Task: estimate the r2SCAN meta-GGA result for Rb4VSbO5 (Cm).
Answer: magnetic moment 0.00 μ_B/atom

Q: What does DFT-LDA give for ReS3SeSn (P3m1) (at a pressure of 1.5 GPa)?
A: The magnetic moment is 0.14 μ_B/atom.

Task: estimate the GGA-PBE result for C2CrLiO6 (R32).
Answer: magnetic moment 0.30 μ_B/atom

Task: estimate the GGA-PBE result for CsFeS2 (cesium iron sulfide) (Immm) (under uniaxial strain of +0.5% in the [010] direction) (remark: doubtful: it relaxed to a cell whose proportions differ from the given one's by over 8%).
Answer: magnetic moment 0.00 μ_B/atom

Task: estimate the BLYP result for a two-dimensional (2D) nanosheet of Hf2VSe6 (hafnium vanadium selenide).
Answer: magnetic moment 0.13 μ_B/atom

Q: What does revTPSS give for Mo2AgTe4 (molybdenum silver telluride) (Fd-3m)?
A: The magnetic moment is 0.69 μ_B/atom.

Task: estimate the GGA-PBE result for intermetallic Fe2Co2Pd3Ni (P2/m) ((001) plane strained biaxially by +1.6%).
Answer: magnetic moment 1.42 μ_B/atom

Task: estimate the GGA-PBEsol result for Ru5Cu3 (Im-3m) (at 8 GPa).
Answer: magnetic moment 0.37 μ_B/atom

Q: What does GGA-PBEsol give for intermetallic CoPt2NiAl4 (I4mm) ((001) plane strained biaxially by +1%)?
A: The magnetic moment is 0.09 μ_B/atom.

Task: estimate the GGA-PBEsol result for Li3FeN2 (Ibam).
Answer: magnetic moment 0.12 μ_B/atom

Task: estimate the GGA-PBE result for intermetallic BaCo2Al9 (P6/mmm).
Answer: magnetic moment 0.00 μ_B/atom

Q: What does r2SCAN meta-GGA give for MnSnO3 (manganese tin oxide) (R-3) (fixed MnGeO3 cell)?
A: The magnetic moment is 0.00 μ_B/atom.

Task: estimate the PBEsol+U result for VNbO4 (Cmmm) (on the lattice of TaNbO4).
Answer: magnetic moment 0.32 μ_B/atom

Task: estimate the GGA-PBEsol result for KFe2As2 (potassium iron arsenide) (I4/mmm) (under uniaxial strain of +1% in the [100] direction).
Answer: magnetic moment 0.27 μ_B/atom

Task: estimate the GGA-PBE result for KRuO4 (I41/a) (+4.5% biaxial strain in the (110) plane).
Answer: magnetic moment 0.16 μ_B/atom

Q: What does r2SCAN meta-GGA give for TaReS4 (P-6m2)?
A: The magnetic moment is 0.07 μ_B/atom.